Calculated properties

dissociation of adsorbed CO into C and O adatoms on the Al-terminated NiAl(100) surface was studied in harmonic transition-state theory on rev-vdW-DF2 (remark: this method missed its lab check on barriers), where its log10 of the forward rate coefficient in s⁻¹ at 200 °C equals 8.3, its log10 of the forward rate coefficient in s⁻¹ at 300 °C equals 9.1, its log10 of the forward rate coefficient in s⁻¹ at 400 °C equals 9.7, its log10 of the reverse rate constant in s⁻¹ at 300 °C, per site at unit coverages equals -6.1 and its log₁₀ of the surface reaction probability per collision from the gas phase at 300 °C equals 0.0.
An O atom (bonded to 2 In and 2 Zn; 3.15 Å from the defect) at an O vacancy (charge +2; the missing O was bonded to 1 Ga and 3 Zn; nearest metals Zn at 2.3 Å, Zn at 2.4 Å, Zn at 2.6 Å, Ga at 3.0 Å and Zn at 3.4 Å) in amorphous In-Ga-Zn oxide (In:Ga:Zn = 2:1:3) was studied in r2SCAN (remark: such values missed their lab check; a learned potential made the glass), where its ¹⁷O quadrupole coupling C_Q (eQV_zz/h) equals 4.07 MHz and its EFG asymmetry parameter η equals 0.58.
Within r2SCAN ΔSCF on HSE06 geometries, an N atom (bonded to 1 Ge at 1.87 Å and 3 Ga at 1.97 to 2.02 Å; bonded to the added Ge; 1.4 Å into the GaN from the interface at the Ga face (0001) of GaN) at a Ga dangling bond (backed by three N) with Ge in place of the Ga (charge +1; spin moment 1 μB; 0.7 Å into the GaN from the interface at the Ga face (0001) of GaN) in a stack of GaN/SiO2 heterostructure formed on the polar surfaces of GaN (remark: atoms' shifts narrowly missed their lab check; one small model of the interface; the mean of any spin-split line) is found to have a N 1s core-level shift relative to the same atom in the defect-free structure of 0.98 eV.
Within r2SCAN, bulk AlSb (F-43m) in which 1.56% of the antimony sites are occupied by oxygen (impurity density 2.7×10²⁰ cm⁻³) (neutral dopants in periodic images, cell of undoped host at r2SCAN+rVV10, 3m, no SOC) (remark: not checked against measurements) is found to have a calculated average energy above EV of the second-lowest majority-spin defect band in the gap of 1.31 eV, a calculated bottom of the second-lowest majority-spin impurity band in the gap above the valence band edge of 1.08 eV, a calculated upper band edge of the second-lowest majority-spin defect band in the gap, relative to the valence band top of 1.46 eV, a filled fraction of the second-lowest in-gap impurity band (majority spin) of 0.0 %, a localisation on O of the next-to-lowest majority-spin impurity band in the gap of 4 % and a fraction of the second-lowest majority-spin in-gap impurity band localized on the neighbors of O of 27 %.
interstitial H near the interface of SiO2 with Al0.25Ga0.75N of either polarity (within amorphous SiO2, 3.6 Å from interface 1 (Al0.25Ga0.75N (0001), metal face, against SiO2), bonding to 1 O for Q = +1 and to 1 Si for Q = -1) was studied in HSE06 (remark: one site in one model; the defect moves or rebonds away from this site), where its integrated spin density in charge state 0 equals 1 μB, its shortest bond length of the H atom, to Si, charge state 0 equals 1.465 angstrom, its intrinsic atomic orbital (IAO) partial charge of H in charge state 0 equals -0.18 e and its Hirshfeld spin population of the most spin-polarized atom, O, charge state 0 equals 0.66 μB.
Within HSE06 on r2SCAN geometries, an In atom (bonded to 5 O; 3.90 Å from the defect) at an O vacancy holding two H (charge +2; as one H on metal and a hydroxyl; the missing O was bonded to 2 In and 2 Zn; nearest metals In at 1.9 Å, Zn at 2.1 Å, Zn at 2.2 Å, In at 2.6 Å and Zn at 3.7 Å) in a-InGaZnO (In:Ga:Zn = 5:1:3) (remark: such values missed their lab check, which had only other elements; a learned potential made the glass) is found to have a QCC C_Q for In-115 of 298 MHz.
The Mg_{Al}-Y_{Al} complex in corundum (Al2O3) (lowest-energy configuration for each charge state) was studied in HSE06 (remark: not checked against measurements), where its relaxation volume ΔV_rel of the 0 charge state equals 17.0 Å^3.
Within RPBE//r2SCAN+rVV10, the reaction 1/2 O2(g) → O(surface) on cubic TaN(100) + 7.8 O/nm² (adsorbed on the bare surface) (simulation cell with a 0.77 nm² cross-section parallel to the surface) (remark: not checked against measurements; a rebuilt layer, which a real surface needn't reach; r2SCAN+rVV10's magnetism here may be an artefact; the starting surface has a lower form) is found to have an average reaction energy from zero to this coverage of -3.86 eV and an interval-averaged reaction energy (coverage from 5.2/nm² to the current coverage) of -3.92 eV.
an interstitial Ge atom close to the interface of HfO2/SiO2 with Si0.75Ge0.25(001) pseudomorphically strained to Si (7.0 Å into the Si0.75Ge0.25 from interface 4, the lower (001) face of Si0.75Ge0.25 against SiO2, bonded to 2 Ge + 4 Si at charge +2, bonded to 3 Si at charge -2) was studied in r2SCAN (remark: one site in one model; the same calculation in HSE06 missed its lab check), where its effective electron correlation energy, U_eff, of the defect in charge state +1 equals -0.35 eV and its effective electron correlation energy, U_eff, of the defect in charge state 0 equals 0.65 eV.
an extra Si atom in amorphous W39Si23N38 (relaxed from the largest voids, mean over sites) was studied in r2SCAN (remark: not checked against measurements; a learned potential made the glass; the glass settled further at some sites), where its solution energy referenced to bulk Si equals -0.24 eV.
The point defect W_{C} in 4H-SiC (space group P63mc, no. 186) (polytype 4H, h site, charge q = +2, relaxed off-site into a configuration resembling W_i–V_C) was studied in PBEsol (remark: from a small supercell, whose images affect the defect strongly), where its W–C distance (3rd to 4th nearest C among the neighbors of W and of its initial site) equals 2.38 angstrom, its W–C stretching force constant for the 3rd to 4th nearest C among the neighbors of W and of its initial site equals 3.8 eV/Å², its distance r(W–Si) to the 4th–5th closest Si (counting the neighbours of W and those of its starting position) equals 2.46 angstrom, its stretching constant k(W–Si) for the 4th–5th nearest Si among atoms neighboring W or its starting site equals 8.8 eV/Å², its d(W–Si) for the 6th closest Si atom among the neighbours of W and of its initial site equals 3.31 angstrom and its stretching constant k(W–Si) for the 6th nearest Si among atoms neighboring W or its starting site equals -2.5 eV/Å².
Within optB88-vdW//rev-vdW-DF2, dissociation of adsorbed CH3CH into CH2CH* and H* on Al-terminated ZrAl3(110) (D0₂₃ structure) (remark: not checked against measurements) is found to have a reaction energy with each species adsorbed separately of 0.51 eV.
The band of the C-O stretch of O bonded to C and Ir (mixed with the antisymmetric deformation of CH3 bonded to C; C-C stretch of CH bonded to two C; the lower in wavenumber of 2 such; one mode per cell) at the reacting site after the step Si-H* + Ir(acac)3 → Si-Ir(acac)2* + Hacac on Si(100)-(2×1) with the dangling bond of each dimer atom saturated by H (cell covering 1.2 square nanometres) was studied in rev-vdW-DF2 (remark: the product may have lower forms), where its d_avg of the bonds involved in the stretching mode equals 1.291 angstrom.
the splitting of surface-bound HI into hydrogen and iodine adatoms on the (0001) face of ruthenium already carrying 2.9 CH2CHCH2 per square nanometer (1.02 nm² of surface per periodic cell) was studied in r2SCAN+rVV10//rev-vdW-DF2 (remark: the same calculation in rev-vdW-DF2 missed its lab check on clean surfaces' barriers), where its activation energy (Ea) relative to the adsorbed reactant state equals 0.24 eV and its activation energy of the reverse reaction from the separately adsorbed products equals 2.83 eV.
sulfur-doped 2H-MoTe2 (P63/mmc) at a doping concentration of 1.6×10²¹ cm⁻³ (6.25% of Te sites) (undoped r2SCAN+rVV10 cell shape and volume, layered bulk with periodically placed neutral dopants) was studied in r2SCAN+rVV10 (remark: not checked against measurements), where its average relative lattice constant change expected on relaxing the supercell equals -0.526 %, its (c − c₀)/c₀ expected on cell optimisation equals -0.087 %, its basal-plane strain upon cell relaxation equals -0.745 %, its (Δa/a)/N_dopant equals -3.24 Å^3 and its calculated lattice-strain contribution to the doping-induced band gap change equals 0.015 eV.
the nitrogen vacancy with an added hydrogen atom near the interface of Al2O3 deposited on GaN(0001) (4.1 Å into the GaN from its (0001) gallium-face interface with Al2O3 (interface 1)) was studied in HSE06 (remark: one site in one model), where its integrated spin density in charge state +1 equals 1 μB, its shortest bond length of the H atom, to Ga, charge state +1 equals 1.745 angstrom, its intrinsic atomic orbital (IAO) partial charge of H in charge state +1 equals -0.14 e and its Hirshfeld spin population of the most spin-polarized atom, Ga, charge state +1 equals 0.21 μB.
A Zn atom (neighbours O at 1.99, 2.05, 2.06 and 2.07 Å; H at 1.82 Å; nearest metal Zn at 2.89 Å; 1.82 Å from the defect) at interstitial H (charge -1; as H on metal; nearest metals Zn at 1.8 Å, In at 2.0 Å, Zn at 2.8 Å, Zn at 3.0 Å and In at 3.0 Å) in In-Zn-O in the amorphous phase (In:Zn at. ratio 1:2) was studied in HSE06 ΔSCF on r2SCAN geometries (remark: not checked against measurements; a learned potential made the glass; usually not the lowest form at this charge; without the cell's charged background, about 0.2 eV higher per unit of positive charge), where its XPS chemical shift ΔEb of the Zn 2p level relative to its mean in the defect-free film equals -0.29 eV.
The reaction O-Ni(dmap)* + H2O → O-Ni(OH)* + Hdmap (co-reactant's ligand exchange; following O-H* + Ni(dmap)2 → O-Ni(dmap)* + Hdmap; the grafted Ni is bonded to one O of the surface; dmap = 1-dimethylamino-2-propoxo) on hydroxylated α-cristobalite SiO2(101) with 4.9 single silanols per nm² (cell cross-section 1.63 nm² parallel to the surface) was studied in RPBE//r2SCAN+rVV10 (remark: r2SCAN+rVV10 missed its lab check on barriers; a higher saddle may lie on the way; the reference surface isn't in its lowest form; the reference surface relaxed to a lower form), where its energy barrier measured from the adsorbed state equals 0.66 eV, its ETS relative to separated reactants equals 0.31 eV, its energy barrier of the reverse surface reaction, from adsorbed products equals 0.04 eV and its maximum uphill energy along the full pathway through desorption, from any state to any later one equals 0.76 eV.
Within RPBE on r2SCAN+rVV10 geometries, a shorted capacitor of polar (Pca21) Hf0.5Zr0.5O2 (001) between Pd(111) electrodes (8 cation planes thick, ordered alloy, fcc Pd strained to fit the film, abrupt single-domain model, polarization counted from cubic fluorite) (remark: the same calculation in r2SCAN+rVV10 missed its lab check; the electrode is strained by up to 5.4%; includes any change in the interface's bonding) is found to have a change in the interfacial barrier EC − EF on ferroelectric switching (P away from minus toward the electrode) of -0.63 eV.
Within r2SCAN on HSE06 geometries, the point defect Sn_{Hf} in zircon-type HfSiO4 (charge +1, spin 1/2, about C1 symmetry, nucleus: Si with 4 O at 1.61 to 1.66 Å, 2.94 Å from the atom with the most spin) is found to have a net spin within the atom's Voronoi cell of -0.005 electrons.
Within RPBE//rev-vdW-DF2, SiF3/ZrSi2(021) (c < a < b setting, Si-terminated) (remark: the same calculation in rev-vdW-DF2 missed its lab check) is found to have a formation energy E_f with respect to gaseous HF, SiH4 and H2 of -3.81 eV.
wurtzite-type GaN with strontium substituted on 25% and silicon on 25% of the cation sites (σ = 0, single SQS configuration, Ga24Sr12Si12N48) was studied in r2SCAN+rVV10, where its Ga effective coordination number equals 3.8, its mean Ga bond length equals 1.960 angstrom, its Sr effective coordination number equals 4.3, its mean Sr bond length equals 2.467 angstrom, its Si effective coordination number equals 3.6 and its mean Si bond length equals 1.751 angstrom.
Within collision theory for hard spheres 5 Å across, the gas-phase oxidative addition Rh(EtCp) + SiH2Cl2 → RhH(SiHCl2)(EtCp) (remark: not checked against measurements; no saddle was found, and the real rate may be far lower; needs a change of spin, so may be far slower; may be far slower at low pressure) is found to have a base-10 logarithm of an upper bound to the singlet-path bimolecular rate constant in cm³ molecule⁻¹ s⁻¹ at 100 °C in the high-pressure limit of -9.6, a base-10 logarithm of an upper bound to the singlet-path bimolecular rate constant in cm³ molecule⁻¹ s⁻¹ at 200 °C in the high-pressure limit of -9.5, a base-10 logarithm of an upper bound to the singlet-path bimolecular rate constant in cm³ molecule⁻¹ s⁻¹ at 300 °C in the high-pressure limit of -9.5 and a base-10 logarithm of an upper bound to the singlet-path bimolecular rate constant in cm³ molecule⁻¹ s⁻¹ at 400 °C in the high-pressure limit of -9.4.
An O atom (neighbours In at 2.02 Å (which has 5 O), In at 2.05 Å (5 O), Zn at 2.09 Å (5 O), Zn at 2.33 Å (5 O); 2.54 Å from the defect) at an O vacancy (charge +2; the missing O was bonded to 3 In and 1 Zn; nearest metals Zn at 1.8 Å, In at 2.5 Å, In at 2.7 Å, In at 2.7 Å and Zn at 3.0 Å) in amorphous In-Zn oxide (In:Zn = 1:1) was studied in r2SCAN with half a core hole (remark: such values missed their lab check; a learned potential made the glass; includes a lasting rearrangement of the glass), where its shift in the O K-edge absorption threshold with respect to the same atom without the defect equals -0.28 eV and its shift in the center of gravity of the O K-edge absorption relative to the same atom without the defect equals 0.12 eV.